First-principles data

Q: What does HSE06 hybrid DFT give for Cr5 Ir4 (space group I4/mmm)?
A: The V/N is 12.6 Å3/atom.

Q: What does MS1 give for the (001) surface of SrMgAu (space group Pnma) (17.8 Å film)?
A: The work function is 2.43 eV.